Calculated properties

Crystal; Space group; System; Theory; Result; measured
Hf3TiC4; P4/mmm; (110) surface, 9.1 Å film; DFT (PBEsol); D(E) averaged from about 0.2 eV below to about 0.2 eV above EF 0.176 states/eV per atom; -
FeCoB(110) slab; Fmmm; film thickness 5.3 Å; DFT (PBEsol); E_vac − EF 4.5 eV; -
Ag₂GeO₃(100) slab; Pmmn; film thickness 7.6 Å; r2SCAN meta-GGA; ionization potential 5.4 eV; -
ordered In₀.₅Al₀.₅N; Pmn2₁; -; GW (G0W0 from PBEsol); calculated bandgap 2.0 eV; In0.5Al0.5N (alloy, wurtzite, P63mc): optical gap = 2.56 eV (film, sputtered on sapphire, degenerate n-type 10^20-10^21 cm-3, Burstein-Moss shifted)
Ge₂SiC(11-20) slab; R3m; film thickness 3.5 Å; rSCAN; electron affinity χ 4.3 eV; -
Pb₃Se₂Te(010) slab; C2/c; film thickness 19.8 Å; r2SCAN meta-GGA; electron affinity χ 4.2 eV; -
ordered AlTe₀.₅Se₀.₅; -; S on the Se site in a sheet, 1 of 12 replaced; DFT (PBE); "a-axis lattice constant 3.941 Å; z_max − z_min of the atomic positions 5.095 Å; average distance from the dopant site to its 3 nearest neighbors 2.395 Å; areal strain based on area per atom -0.410 %"; -
CaZrO3; P3m1; (11-20) surface, 5.3 Å film; DFT (PBEsol); electron affinity χ 1.6 eV; -
tetragonal SiS₂; -; -; DFT (PBE); formation energy from the elements -0.6 eV atom⁻¹; SiS2 (Ibam): formation enthalpy = -250.6 kJ/mol (298 K)
YCuAs₂(100) slab; P4/nmm; film thickness 3.9 Å; DFT (PBEsol); E_vac − EF 4.3 eV; -
HfTi₂MoN₄; P3m1; vanadium on the Hf site, 1 of 4 replaced; DFT (PBE); D(E) averaged from about 0.4 eV below to about 0.4 eV above EF 0.514 states/eV per atom; -
InB₂Al₃N₆; P1; -; PET-OMat-S (machine-learned potential); elastic-constant Debye temperature TD 745.1 K; -